- Pb3ZrTi2O9 (Cm), Ti vacancy, site 2a at 0.65 0 0.17: r2SCAN with HSE06 band edges (remark: further charges may be stable) number of unpaired spins in charge state +1 1, number of unpaired spins in charge state 0 2, number of unpaired spins in charge state -4 0.00